crystal & case & theory & remark & result \\
\hline
ZrO$_{2}$:Bi (Pca2₁, 6.25% cation-site substitution, 1.56% of O sites vacant for charge balance) & σ = 0, Zr$_{30}$Bi$_{2}$O$_{63}$ SQS (one configuration), homogeneous P reversal through P4_2/nmc & HSE06 on r2SCAN+rVV10 geometries & not checked against measurements & activation barrier for ferroelectric switching 50.3 meV per formula unit \\
ZrO$_{2}$:Y (Pca2₁, Y on 6.25% of cation sites, 1.56% of O sites vacant for charge balance), dopants filling adjacent (010) cation planes in turn & stress-free conditions, Zr$_{30}$Y$_{2}$O$_{63}$ computational cell, concerted polarization reversal of the whole cell via the tetragonal state & LDA & not checked against measurements & activation barrier for ferroelectric switching 20.8 meV per formula unit; total energy change on polarization reversal with the dopant configuration frozen 4.2 meV per formula unit \\
HfO$_{2}$:Bi (Pca2₁, 6.25% cation-site substitution, 1.56% of O sites vacant for charge balance) & zero external stress, one special quasi-random Hf$_{30}$Bi$_{2}$O$_{63}$ cell, domain-wall-free switching with interchange of the spacer and polar layers & r²SCAN & not checked against measurements & activation barrier for ferroelectric switching 61.1 meV per formula unit; total energy change on polarization reversal with the dopant configuration frozen 26.1 meV per formula unit; c-axis spontaneous polarization, half the polarization change on switching 46.4 μC/cm2 \\
Hf$_{0.5}$Zr$_{0.5}$O$_{2}$:Sc (Pca2₁, 6.25% cation-site substitution, 1.56% of O sites vacant for charge balance) & +2% biaxially strained (111) film, disorder represented by a single Hf$_{15}$Zr$_{15}$Sc$_{2}$O$_{63}$ SQS, concerted polarization flip via Pbcm as the oxygens pass between cations from one side of their plane to the other & r²SCAN & not checked against measurements & activation barrier for ferroelectric switching 169.7 meV per formula unit; total energy change on polarization reversal with the dopant configuration frozen -3.5 meV per formula unit; c-axis spontaneous polarization, half the polarization change on switching 71.5 μC/cm2 \\
polar orthorhombic (Pca21) Hf0.5Zr0.5O2 with Ga on 6.25% of the cation sites and compensating vacancies on 1.56% of the O sites & (111) film at -1% biaxial strain, one quasi-random Hf15Zr15Ga2O63 cell, uniform polarization reversal with oxygen crossing the cation planes, through Pbcm & r2SCAN+rVV10 & not checked against measurements & activation barrier for ferroelectric switching 133.1 meV per formula unit; total energy change on polarization reversal with the dopant configuration frozen 6.4 meV per formula unit; c-axis spontaneous polarization, half the polarization change on switching 70.9 μC/cm2; P$_{s}$ along the film normal 41.9 μC/cm2 \\
Hf$_{0.5}$Zr$_{0.5}$O$_{2}$:Ge (polar orthorhombic, Pca2_1) with Ge on 6.25% of cation sites and 3.12% of O sites vacant, the vacancies uncompensated & zero stress, single Hf$_{15}$Zr$_{15}$Ge$_{2}$O$_{62}$ SQS, homogeneous polarization switching via Pbcm, O ions crossing the cation planes & PBEsol & not checked against measurements & activation barrier for ferroelectric switching 140.8 meV per formula unit; total energy change on polarization reversal with the dopant configuration frozen 2.4 meV per formula unit; c-axis spontaneous polarization, half the polarization change on switching 70.6 μC/cm2 \\
Pca21-phase ZrO$_{2}$ with yttrium on 6.25% of its cation sites, 1.56% of its O sites vacant to compensate and a further 1.56% vacant without compensation & zero external stress, one special quasi-random Zr$_{30}$Y$_{2}$O$_{62}$ cell, domain-wall-free switching with interchange of the spacer and polar layers & LDA & not checked against measurements & activation barrier for ferroelectric switching 25.8 meV per formula unit; total energy change on polarization reversal with the dopant configuration frozen 7.0 meV per formula unit; c-axis spontaneous polarization, half the polarization change on switching 53.8 μC/cm2 \\
polar orthorhombic (Pca21) Hf$_{0.5}$Zr$_{0.5}$O$_{2}$ with Ca on 6.25% of the cation sites and W on 6.25% of the cation sites & σ = 0, Hf$_{14}$Zr$_{14}$Ca$_{2}$W$_{2}$O$_{64}$ SQS (one configuration), homogeneous P reversal through P4_2/nmc & HSE06 on r2SCAN+rVV10 geometries & not checked against measurements & activation barrier for ferroelectric switching 28.3 meV per formula unit \\